With DFT (PBEsol), we obtain for the Σ = 5 (310) symmetric tilt boundary about [001] in fcc copper decorated with substitutional scandium (GB doped with 1 Sc per 0.20 nm², tension along z (GB normal) at 0 K, ε$_{xx}$ = ε$_{yy}$ = 0, 40-site bicrystal, min. width 3.6 Å, inter-GB distance 12 Å, ε$_{zz}$ referred to the undoped bicrystal length, σ$_{zz}$ > 0 for tension) a normal component of stress at 0% extension of -3.5 GPa, a normal component of stress at 3% extension of 2.2 GPa, a normal component of stress at 6% extension of 7.0 GPa, a normal component of stress at 9% extension of 11.1 GPa, a normal component of stress at 12% extension of 14.5 GPa and a normal component of stress at 15% extension of 16.9 GPa. Calculations on Th substituting for Ir at the Σ9 (221)[1-10] symmetric tilt grain boundary in fcc Ir (one Th atom per 0.45 nm² of boundary, pulled along its normal at 0 K with the lateral lattice held, 76-site bicrystal 5.4 Å across at its narrowest with boundaries 13 Å apart, strain counted from the clean bicrystal's length, tension positive) with DFT (r2SCAN) (remark: not fully relaxed; a rearranged structure's, as it has already given way in part) yield a normal component of stress at 18% extension of 14.8 GPa and a normal component of stress at 21% extension of 13.5 GPa. With DFT (PBEsol), we obtain for the symmetric [1-100]-tilt grain boundary on (11-22) in hcp Ru (0 K tensile test along the boundary normal without Poisson contraction, 44-site bicrystal, smallest width 4.7 Å, boundary separation 13 Å, cutoff energy 450 eV, strain referenced to the pristine bicrystal length, tensile positive) a normal component of stress at 13.5% extension of 40.3 GPa, a normal component of stress at 15% extension of 40.3 GPa and a normal component of stress at 18% extension of 40.3 GPa. Calculations on the Σ5 (210)[001] symmetric tilt grain boundary in L12 Al3Sc (0 K tensile test along the boundary normal without Poisson contraction, 56-site bicrystal, smallest width 4.1 Å, boundary separation 13 Å, cutoff energy 450 eV, strain referenced to the pristine bicrystal length, tensile positive) with RPBE yield a normal component of stress at 0% extension of 0.1 GPa, a normal component of stress at 3% extension of 2.9 GPa, a normal component of stress at 6% extension of 5.3 GPa, a normal component of stress at 9% extension of 7.6 GPa, a normal component of stress at 12% extension of 9.5 GPa and a normal component of stress at 15% extension of 10.9 GPa.